Relaxed structures from a DFT study of the C vacancy at the C core of the Frank partial of vacancy type in SiC (P63mc)

They can include metastable forms and reference structures, such as a clean host or a free molecule. Learned potentials proposed many of the starting structures, and made any amorphous part.

The defect in the dipole's cell (C359Si360, charge +2), relaxed in r2SCAN:
719
Lattice="15.9459 -19.0004 0.0069 16.0182 19.0004 0.1043 0 0 12.3107" pbc="T T T"
C 15.936 -9.076 0.035
Si 14.178 -8.373 0.029
Si 19.469 -8.431 0.049
C 10.733 -3.76 0.047
C 9.021 2.969 0.045
C 7.123 7.68 0.044
C 14.195 -6.493 0.057
C 19.478 -6.543 0.072
Si 15.98 -5.933 0.071
Si 21.231 -5.865 0.073
C 16.027 -4.061 0.106
C 21.25 -3.998 0.093
Si 17.79 -3.44 0.109
Si 12.562 -3.346 0.096
C 17.866 -1.566 0.148
Si 21.346 -0.916 0.147
C 14.289 3.41 0.141
C 19.487 3.419 0.147
Si 10.755 3.79 0.109
Si 21.244 3.988 0.143
Si 16.029 4.058 0.138
C 10.701 5.636 0.089
C 21.273 5.847 0.106
C 16.008 5.932 0.112
Si 12.465 6.393 0.099
Si 17.769 6.573 0.11
C 12.471 8.269 0.084
C 17.768 8.466 0.091
Si 10.662 8.695 0.072
Si 15.992 9.084 0.087
C 12.728 -1.519 0.154
Si 11.036 -0.852 0.196
Si 16.125 -0.938 0.157
C 11.125 0.936 0.208
C 16.12 0.927 0.181
Si 14.385 1.55 0.185
Si 19.53 1.551 0.212
C 21.273 0.912 0.296
Si 9.341 1.173 0.338
Si 6.446 0.323 1.339
C 25.27 0.453 1.348
C 4.567 -0.338 1.405
Si 0.81 0.328 1.448
C 16.793 -16.751 1.484
C 18.623 -14.197 1.527
C 13.235 -14.042 1.508
Si 15.034 -13.49 1.521
Si 20.409 -13.509 1.546
C 15.043 -11.573 1.547
C 9.73 -11.107 1.525
Si 13.286 -10.83 1.542
C 7.944 -8.396 1.511
Si 11.516 -8.162 1.547
C 6.176 -5.663 1.493
Si 7.978 -5.218 1.49
C 8.031 -3.271 1.456
C 2.655 -2.889 1.466
Si 4.493 -2.288 1.451
Si 24.209 -1.092 1.539
Si 27.199 0.53 1.486
C 6.362 2.339 1.472
Si 2.673 2.883 1.485
C 20.404 -11.582 1.57
Si 18.607 -10.994 1.563
C 18.597 -9.095 1.582
C 13.267 -8.939 1.561
C 23.923 -8.737 1.595
Si 16.828 -8.459 1.58
Si 22.114 -8.301 1.593
C 16.842 -6.569 1.606
C 22.116 -6.432 1.609
C 11.52 -6.281 1.568
Si 18.606 -5.938 1.614
Si 13.338 -5.839 1.599
Si 23.861 -5.711 1.599
C 18.642 -4.064 1.642
C 13.39 -3.984 1.645
C 23.842 -3.887 1.597
Si 20.39 -3.407 1.641
Si 9.888 -3.114 1.596
Si 25.492 -2.979 1.593
C 29.116 -2.925 1.571
C 30.91 -0.302 1.552
C 27.369 2.515 1.57
Si 29.193 3.025 1.585
Si 8.032 3.391 1.559
Si 23.874 3.795 1.579
C 8.022 5.274 1.579
C 23.932 5.639 1.593
C 13.368 5.845 1.644
Si 25.753 5.996 1.607
Si 9.777 6.123 1.616
Si 15.123 6.54 1.647
Si 20.412 6.507 1.642
C 9.797 8.001 1.611
Si 7.98 8.386 1.592
C 15.121 8.428 1.628
C 20.416 8.389 1.625
Si 23.993 8.714 1.615
Si 13.33 8.951 1.622
Si 18.655 9.08 1.626
C 13.319 10.853 1.604
C 18.645 10.981 1.612
Si 11.511 11.308 1.597
Si 22.207 11.415 1.612
Si 16.863 11.639 1.606
C 11.496 13.231 1.588
C 16.852 13.564 1.59
Si 13.224 14.099 1.582
Si 18.653 14.183 1.588
Si 14.985 16.761 1.565
Si 15.176 -3.422 1.651
C 15.26 -1.556 1.699
C 20.484 -1.545 1.681
C 10.21 -1.365 1.739
Si 13.527 -0.924 1.722
Si 18.722 -0.938 1.69
C 13.557 0.919 1.741
C 18.689 0.926 1.743
Si 16.949 1.563 1.72
C 11.671 3.319 1.673
C 16.89 3.438 1.682
C 22.089 3.355 1.686
Si 13.404 3.993 1.674
Si 18.636 4.056 1.682
C 18.638 5.93 1.653
Si 11.821 1.5 1.758
Si 22.16 1.513 1.872
Si 9.011 0.983 2.698
Si 24.487 1.268 2.833
C 7.339 -0.3 2.907
C 14.047 -16.692 3.015
Si 15.88 -16.096 3.026
C 8.831 -5.968 3.037
Si 5.333 -4.934 3.028
C 5.392 -2.964 3.002
Si 7.246 -2.452 2.984
C 1.745 -0.32 2.982
C 28.071 -0.268 3.047
Si 3.597 0.313 2.962
C 3.602 2.243 3.018
Si 5.412 2.926 3.036
C 15.917 -14.174 3.055
Si 17.715 -13.554 3.068
Si 12.383 -13.304 3.051
C 17.719 -11.636 3.095
C 12.383 -11.392 3.077
Si 15.943 -10.972 3.091
Si 21.264 -10.879 3.118
Si 10.637 -10.58 3.068
C 15.936 -9.077 3.112
C 21.251 -8.992 3.127
C 10.6 -8.689 3.08
Si 14.178 -8.373 3.106
Si 19.471 -8.433 3.127
Si 24.796 -8.037 3.136
Si 8.845 -7.867 3.05
C 14.195 -6.494 3.133
C 19.479 -6.545 3.149
C 24.798 -6.163 3.136
Si 15.98 -5.933 3.148
Si 10.664 -5.613 3.118
Si 26.516 -5.265 3.134
Si 22.985 -3.319 3.136
C 26.488 -3.315 3.129
Si 28.169 -2.319 3.104
C 23.151 -1.423 3.109
Si 29.975 0.359 3.085
C 8.928 2.863 3.097
C 24.697 3.086 3.098
Si 26.547 3.319 3.118
C 5.39 4.88 3.08
C 26.6 5.239 3.142
Si 7.121 5.76 3.126
Si 23.072 6.324 3.143
C 7.128 7.665 3.132
C 10.663 10.575 3.137
C 21.306 10.844 3.149
C 15.975 10.986 3.146
Si 14.177 11.56 3.14
Si 19.544 11.59 3.147
C 14.151 13.503 3.124
C 19.544 13.52 3.131
Si 15.936 14.193 3.123
C 15.915 16.123 3.107
Si 17.743 16.755 3.103
Si 21.232 -5.866 3.151
C 16.026 -4.061 3.183
C 21.25 -3.998 3.171
C 10.708 -3.756 3.183
Si 17.788 -3.439 3.186
Si 12.536 -3.346 3.193
C 17.862 -1.565 3.223
Si 16.12 -0.935 3.232
Si 21.346 -0.915 3.225
C 14.284 3.409 3.217
C 19.489 3.42 3.225
Si 10.698 3.746 3.179
Si 21.244 3.988 3.22
Si 16.024 4.058 3.215
C 10.676 5.609 3.161
C 21.274 5.847 3.183
C 16.005 5.931 3.19
Si 12.451 6.379 3.175
Si 17.766 6.572 3.187
C 23.076 8.197 3.152
C 12.465 8.259 3.161
C 17.766 8.464 3.167
Si 10.659 8.691 3.151
Si 21.321 8.952 3.159
Si 15.99 9.081 3.164
C 12.628 -1.51 3.277
Si 10.89 -0.866 3.34
C 10.846 0.899 3.258
C 16.109 0.93 3.259
Si 14.369 1.55 3.264
Si 19.532 1.552 3.29
C 21.274 0.912 3.374
Si 6.325 0.291 4.412
C 25.271 0.453 4.425
C 7.987 -3.36 4.53
C 2.636 -2.901 4.541
Si 4.463 -2.309 4.532
C 4.501 -0.353 4.505
Si 0.801 0.327 4.523
C 16.79 -16.752 4.561
C 18.621 -14.198 4.604
C 13.234 -14.043 4.585
Si 15.034 -13.491 4.598
Si 20.407 -13.512 4.626
C 15.043 -11.574 4.625
C 20.402 -11.585 4.648
C 9.73 -11.109 4.603
Si 18.607 -10.995 4.641
Si 13.287 -10.831 4.62
C 13.268 -8.94 4.639
C 7.943 -8.398 4.589
Si 11.517 -8.167 4.628
C 6.159 -5.691 4.572
Si 7.963 -5.262 4.559
C 29.114 -2.926 4.648
Si 24.21 -1.093 4.617
C 30.905 -0.304 4.628
Si 27.199 0.53 4.563
C 6.337 2.289 4.592
C 27.369 2.515 4.647
Si 2.668 2.882 4.563
Si 14.981 16.759 4.641
C 18.598 -9.096 4.659
C 23.925 -8.742 4.673
Si 16.829 -8.459 4.657
Si 22.117 -8.304 4.671
C 16.843 -6.57 4.683
C 22.117 -6.435 4.686
C 11.524 -6.289 4.652
Si 18.607 -5.939 4.691
Si 13.341 -5.843 4.676
Si 23.862 -5.711 4.676
C 18.643 -4.064 4.718
C 13.395 -3.99 4.72
C 23.843 -3.887 4.675
Si 15.176 -3.421 4.725
Si 20.39 -3.407 4.717
Si 9.801 -3.081 4.724
Si 25.493 -2.98 4.67
Si 29.193 3.024 4.662
Si 8.036 3.274 4.653
C 11.639 3.314 4.732
Si 23.875 3.795 4.657
Si 13.386 3.985 4.742
C 8.035 5.202 4.667
C 23.932 5.639 4.67
C 13.359 5.838 4.72
C 18.637 5.93 4.729
Si 25.754 5.995 4.685
Si 9.773 6.1 4.697
Si 15.118 6.536 4.722
Si 20.412 6.506 4.719
C 9.797 7.986 4.689
Si 7.982 8.38 4.671
C 15.119 8.424 4.705
C 20.416 8.388 4.701
Si 23.993 8.712 4.694
Si 13.327 8.947 4.698
Si 18.654 9.076 4.701
C 13.318 10.85 4.68
C 18.642 10.975 4.685
Si 11.511 11.306 4.674
Si 22.198 11.401 4.689
Si 16.86 11.635 4.682
C 11.496 13.23 4.665
C 16.845 13.558 4.665
Si 13.223 14.097 4.659
Si 18.643 14.172 4.666
C 15.253 -1.552 4.765
C 20.484 -1.545 4.757
Si 13.521 -0.915 4.789
Si 18.721 -0.937 4.764
C 13.478 0.927 4.78
C 18.688 0.927 4.818
Si 11.704 1.498 4.793
Si 16.946 1.564 4.792
C 16.889 3.439 4.757
C 22.09 3.355 4.764
Si 18.636 4.056 4.758
Si 22.162 1.513 4.949
C 9.806 -1.228 4.975
C 8.656 -0.377 5.476
C 7.262 -0.689 5.812
Si 24.488 1.268 5.91
Si 7.131 -2.62 6.035
Si 3.554 0.309 6.043
C 14.046 -16.693 6.093
Si 15.878 -16.097 6.104
C 15.916 -14.174 6.133
Si 17.714 -13.554 6.146
Si 12.383 -13.305 6.129
Si 10.636 -10.582 6.146
Si 8.847 -7.868 6.13
C 8.835 -5.969 6.114
Si 5.295 -4.984 6.106
C 5.314 -3.052 6.081
C 1.72 -0.325 6.061
C 28.07 -0.269 6.125
C 3.584 2.24 6.1
Si 5.393 2.925 6.12
C 17.718 -11.637 6.173
C 12.383 -11.393 6.155
Si 15.942 -10.972 6.169
Si 21.265 -10.884 6.194
C 15.936 -9.077 6.19
C 21.253 -8.995 6.205
C 10.6 -8.692 6.159
Si 14.179 -8.374 6.184
Si 19.472 -8.435 6.204
Si 24.797 -8.037 6.213
C 14.197 -6.495 6.211
C 19.481 -6.546 6.226
C 24.798 -6.164 6.214
Si 15.981 -5.933 6.224
Si 21.233 -5.866 6.228
Si 10.665 -5.599 6.189
Si 26.516 -5.265 6.211
C 21.251 -3.999 6.247
C 10.713 -3.731 6.246
Si 22.986 -3.319 6.213
C 26.487 -3.315 6.206
Si 28.168 -2.32 6.182
C 23.152 -1.423 6.186
Si 29.973 0.358 6.163
C 8.971 2.869 6.236
C 24.696 3.086 6.176
Si 26.547 3.318 6.196
C 5.383 4.877 6.159
C 26.6 5.238 6.22
C 10.685 5.61 6.246
Si 7.122 5.742 6.197
Si 23.073 6.323 6.221
C 7.13 7.652 6.203
C 23.075 8.196 6.231
C 12.467 8.259 6.24
C 17.766 8.463 6.244
Si 10.659 8.687 6.227
Si 21.319 8.948 6.239
Si 15.99 9.08 6.241
C 10.663 10.572 6.213
C 21.301 10.838 6.23
C 15.974 10.984 6.223
Si 14.176 11.558 6.217
Si 19.532 11.575 6.226
C 14.149 13.5 6.201
C 19.517 13.489 6.21
Si 15.933 14.189 6.201
C 15.908 16.118 6.185
Si 17.731 16.749 6.182
C 16.027 -4.061 6.257
Si 12.549 -3.35 6.263
Si 17.789 -3.439 6.261
C 17.86 -1.564 6.296
C 12.67 -1.519 6.332
Si 16.117 -0.935 6.302
Si 21.347 -0.915 6.301
C 16.091 0.931 6.318
Si 14.343 1.55 6.315
C 14.275 3.409 6.285
C 19.489 3.42 6.301
Si 10.725 3.756 6.272
Si 21.245 3.988 6.297
Si 16.02 4.057 6.287
C 21.273 5.847 6.261
C 16.003 5.93 6.265
Si 12.455 6.38 6.255
Si 17.766 6.571 6.263
Si 10.973 -0.874 6.429
C 11.006 0.91 6.403
C 21.275 0.913 6.45
Si 19.533 1.552 6.363
Si 9.212 1.058 6.541
Si 6.305 0.228 7.448
C 25.269 0.454 7.503
C 16.785 -16.753 7.641
C 6.164 -5.69 7.649
Si 7.973 -5.256 7.642
C 8.001 -3.352 7.598
C 2.625 -2.907 7.621
Si 4.448 -2.327 7.608
C 4.484 -0.367 7.553
Si 0.793 0.326 7.605
Si 27.198 0.53 7.641
C 6.345 2.279 7.642
Si 2.662 2.883 7.642
C 18.618 -14.198 7.682
C 13.234 -14.043 7.663
Si 15.033 -13.491 7.676
Si 20.404 -13.51 7.702
C 15.042 -11.574 7.703
C 20.401 -11.583 7.725
C 9.729 -11.11 7.681
Si 18.606 -10.994 7.718
Si 13.286 -10.83 7.698
C 18.598 -9.095 7.737
C 13.267 -8.939 7.716
C 23.924 -8.741 7.748
Si 16.829 -8.459 7.734
C 7.945 -8.397 7.669
Si 22.116 -8.303 7.748
Si 11.515 -8.162 7.704
C 11.523 -6.279 7.725
Si 25.492 -2.979 7.748
C 29.112 -2.927 7.727
Si 24.21 -1.093 7.695
C 30.9 -0.305 7.708
C 27.368 2.515 7.725
Si 29.192 3.024 7.74
Si 23.874 3.794 7.735
C 23.931 5.639 7.748
Si 7.981 8.38 7.744
C 11.495 13.229 7.743
C 16.84 13.555 7.745
Si 13.223 14.097 7.737
Si 18.636 14.165 7.745
Si 14.979 16.757 7.721
C 16.844 -6.569 7.759
C 22.117 -6.434 7.764
Si 18.608 -5.938 7.767
Si 13.342 -5.842 7.752
Si 23.862 -5.711 7.754
C 18.644 -4.064 7.793
C 13.399 -3.989 7.795
C 23.842 -3.887 7.752
Si 15.182 -3.423 7.802
Si 20.391 -3.407 7.793
Si 9.822 -3.035 7.787
C 15.269 -1.556 7.841
C 20.485 -1.545 7.832
Si 18.723 -0.938 7.837
Si 8.03 3.315 7.764
C 11.67 3.324 7.821
C 16.888 3.438 7.829
C 22.089 3.355 7.841
Si 13.405 3.995 7.823
Si 18.635 4.055 7.833
C 8.029 5.221 7.752
C 13.368 5.845 7.799
C 18.637 5.93 7.806
Si 25.753 5.994 7.763
Si 9.777 6.106 7.779
Si 15.124 6.54 7.801
Si 20.412 6.505 7.797
C 9.797 7.989 7.767
C 15.122 8.427 7.784
C 20.416 8.386 7.781
Si 23.993 8.713 7.772
Si 13.329 8.948 7.776
Si 18.653 9.074 7.782
C 13.319 10.851 7.758
C 18.64 10.971 7.768
Si 11.511 11.306 7.751
Si 22.2 11.401 7.769
Si 16.858 11.632 7.761
Si 13.543 -0.918 7.868
C 13.549 0.925 7.877
C 18.686 0.926 7.887
Si 11.814 1.511 7.918
Si 16.945 1.563 7.858
C 9.958 -1.198 7.995
Si 22.159 1.513 8.028
C 8.778 -0.122 8.232
C 7.342 -0.585 8.764
Si 24.486 1.268 8.989
Si 7.189 -2.536 9.088
C 1.726 -0.324 9.137
Si 3.565 0.309 9.117
C 14.045 -16.693 9.172
Si 15.877 -16.097 9.184
C 15.915 -14.174 9.211
Si 17.713 -13.553 9.224
Si 12.383 -13.304 9.207
C 12.383 -11.392 9.232
Si 15.942 -10.972 9.246
Si 10.636 -10.581 9.222
C 10.6 -8.692 9.234
Si 8.849 -7.863 9.209
C 8.837 -5.962 9.195
Si 5.315 -4.958 9.18
C 5.353 -3.008 9.151
C 28.07 -0.269 9.204
Si 29.973 0.358 9.243
C 3.59 2.239 9.173
Si 5.401 2.917 9.192
C 5.384 4.878 9.23
C 17.718 -11.636 9.25
Si 21.261 -10.876 9.269
C 15.936 -9.077 9.267
C 21.251 -8.989 9.282
Si 14.18 -8.374 9.261
Si 19.47 -8.432 9.282
Si 24.796 -8.036 9.289
C 14.199 -6.496 9.286
C 19.478 -6.544 9.304
C 24.798 -6.162 9.292
Si 15.983 -5.934 9.301
Si 21.232 -5.865 9.306
Si 10.666 -5.587 9.264
Si 26.516 -5.264 9.289
C 16.032 -4.063 9.333
C 21.25 -3.998 9.325
C 10.715 -3.719 9.315
Si 17.793 -3.44 9.338
Si 12.555 -3.344 9.339
Si 22.985 -3.318 9.291
C 26.487 -3.315 9.284
Si 28.168 -2.32 9.261
C 23.15 -1.422 9.264
C 8.992 2.873 9.317
C 24.696 3.086 9.254
Si 26.547 3.319 9.274
C 26.6 5.238 9.298
C 10.69 5.616 9.325
Si 7.113 5.766 9.274
C 21.273 5.847 9.339
C 16.009 5.933 9.344
Si 23.072 6.323 9.299
Si 12.46 6.385 9.334
Si 17.769 6.572 9.342
C 7.125 7.668 9.278
C 23.076 8.197 9.309
C 12.468 8.263 9.318
C 17.767 8.464 9.324
Si 10.661 8.691 9.305
Si 21.32 8.95 9.318
Si 15.992 9.082 9.32
C 10.663 10.576 9.291
C 21.303 10.841 9.31
C 15.974 10.986 9.303
Si 14.177 11.56 9.295
Si 19.538 11.582 9.304
C 14.149 13.501 9.28
C 19.531 13.504 9.286
Si 15.933 14.19 9.281
C 15.908 16.12 9.264
Si 17.733 16.75 9.262
C 17.873 -1.567 9.372
C 12.697 -1.516 9.413
Si 16.135 -0.937 9.378
Si 21.345 -0.916 9.379
C 16.127 0.928 9.399
Si 14.397 1.554 9.401
Si 19.527 1.551 9.44
C 14.294 3.413 9.364
C 19.486 3.419 9.378
Si 10.738 3.761 9.353
Si 21.243 3.988 9.375
Si 16.031 4.06 9.366
Si 10.994 -0.868 9.486
C 11.047 0.923 9.492
C 21.27 0.912 9.527
Si 9.233 1.041 9.635
Si 6.359 0.266 10.532
C 4.515 -0.349 10.619
C 25.269 0.453 10.581
C 16.79 -16.752 10.718
C 13.234 -14.042 10.741
C 7.945 -8.393 10.746
C 6.17 -5.676 10.725
Si 7.975 -5.231 10.717
C 8.009 -3.317 10.673
C 2.642 -2.897 10.697
Si 4.473 -2.305 10.682
Si 0.805 0.327 10.685
Si 27.199 0.53 10.72
C 6.361 2.306 10.719
Si 2.667 2.883 10.719
C 18.62 -14.197 10.758
Si 15.033 -13.49 10.754
Si 20.404 -13.507 10.776
C 15.043 -11.574 10.78
C 20.401 -11.58 10.8
C 9.729 -11.108 10.759
Si 18.606 -10.993 10.795
Si 13.287 -10.831 10.775
C 18.597 -9.094 10.815
C 13.268 -8.94 10.793
C 23.923 -8.735 10.826
Si 16.828 -8.458 10.813
Si 22.114 -8.3 10.826
Si 11.518 -8.166 10.777
C 16.842 -6.568 10.839
C 22.115 -6.432 10.842
C 11.528 -6.289 10.792
Si 18.606 -5.937 10.847
Si 13.344 -5.843 10.827
Si 23.861 -5.71 10.832
C 23.842 -3.886 10.83
Si 25.492 -2.979 10.826
C 29.114 -2.926 10.805
Si 24.209 -1.092 10.772
C 30.907 -0.304 10.787
C 27.368 2.515 10.803
Si 29.192 3.025 10.819
Si 8.047 3.355 10.822
Si 23.873 3.795 10.813
C 8.024 5.253 10.819
C 23.931 5.639 10.826
Si 25.753 5.996 10.841
C 9.797 7.999 10.844
Si 7.98 8.389 10.821
Si 23.994 8.716 10.85
C 13.319 10.853 10.837
C 18.643 10.978 10.846
Si 11.511 11.308 10.829
Si 22.204 11.411 10.845
Si 16.861 11.637 10.839
C 11.496 13.231 10.821
C 16.847 13.56 10.823
Si 13.224 14.098 10.816
Si 18.646 14.175 10.822
Si 14.983 16.759 10.8
C 18.642 -4.063 10.874
C 13.406 -3.993 10.867
Si 15.188 -3.424 10.877
Si 20.39 -3.407 10.873
Si 9.828 -3.018 10.858
C 15.294 -1.559 10.916
C 20.484 -1.545 10.913
Si 13.577 -0.916 10.933
Si 18.722 -0.939 10.921
C 13.597 0.927 10.947
Si 16.95 1.562 10.947
C 11.694 3.339 10.896
C 16.889 3.438 10.912
C 22.088 3.355 10.919
Si 13.421 4.003 10.901
Si 18.636 4.055 10.914
C 13.377 5.852 10.877
C 18.638 5.931 10.886
Si 9.779 6.119 10.853
Si 15.129 6.544 10.879
Si 20.412 6.507 10.876
C 15.124 8.43 10.862
C 20.416 8.389 10.86
Si 13.332 8.952 10.854
Si 18.655 9.078 10.86
C 18.69 0.925 10.972
Si 11.875 1.529 10.978
C 9.957 -1.173 11.05
Si 22.158 1.512 11.104
C 8.795 -0.05 11.335
C 7.337 -0.527 11.91
Si 24.486 1.268 12.066
C 14.047 -16.692 12.249
C 5.371 -2.992 12.23
Si 7.206 -2.494 12.172
C 1.75 -0.319 12.218
Si 3.606 0.316 12.198
C 3.599 2.246 12.249
Si 15.88 -16.096 12.261
C 15.917 -14.173 12.289
Si 17.715 -13.554 12.302
Si 12.383 -13.303 12.284
C 17.719 -11.636 12.328
C 12.383 -11.391 12.31
Si 15.943 -10.971 12.324
Si 21.26 -10.873 12.347
Si 10.636 -10.578 12.3
C 10.6 -8.686 12.312
Si 8.846 -7.857 12.286
C 8.834 -5.951 12.273
Si 10.673 -5.608 12.325
Si 5.323 -4.941 12.257
Si 28.169 -2.319 12.338
C 23.151 -1.423 12.342
C 28.071 -0.268 12.281
Si 29.976 0.36 12.32
Si 5.405 2.935 12.261
C 24.696 3.086 12.331
C 5.384 4.89 12.304
Si 7.11 5.783 12.345
C 15.917 16.124 12.342
Si 17.747 16.757 12.339
C 21.248 -8.987 12.36
Si 24.796 -8.035 12.368
C 24.797 -6.162 12.37
Si 26.516 -5.264 12.367
Si 22.985 -3.319 12.369
C 26.487 -3.314 12.362
Si 26.547 3.319 12.351
C 26.6 5.239 12.375
Si 23.072 6.324 12.376
C 23.075 8.198 12.386
Si 21.321 8.955 12.395
C 10.663 10.578 12.368
C 21.307 10.848 12.387
C 15.976 10.988 12.381
Si 14.178 11.561 12.374
Si 19.542 11.589 12.381
C 14.152 13.504 12.358
C 19.539 13.513 12.364
Si 15.938 14.194 12.358
